DFT results

Sr2ScNbO6 (space group P4/mmm) by DFT-PBE -> formation enthalpy -3.07 eV per atom
Sc2MgO4 (space group R3m) by DFT-PBEsol -> εs 20.4
K3AuH4O4 (space group Imm2) by SevenNet-l3i5 (machine-learned potential) -> formation enthalpy -1.04 eV per atom
MnBi2Se2Te2 (space group R3m), +2% biaxial strain in (0001), no Poisson relaxation by PBE+D3(BJ) -> average distance from each atom to its closest neighbor 2.894 Å, smallest first-neighbour distance of bismuth 2.886 Å, largest Bi–ligand distance in the first coordination shell 3.248 Å
ZnSiN2 (space group P3m1) by TPSS -> directional harmonic mean hole mass ⟨1/mh*⟩⁻¹ 0.609 m₀
copper gallium ditelluride (CuGaTe2) (space group R3m) by DFT-PBEsol -> formation enthalpy -0.20 eV per atom; vs observed: CuGaTe2 (I-42d): formation enthalpy = -168.2 kJ/mol
Ca2Hg2CSe (space group P-6) by DFT-PBE -> computed bandgap energy 0.00 eV
Cd4SSeTe2 (space group P3m1), biaxially strained by +1.5% in the (0001) plane by DFT-PBE -> strain energy Es 2.830 meV atom⁻¹, mean in-plane stress (negative in compression) 1.018 GPa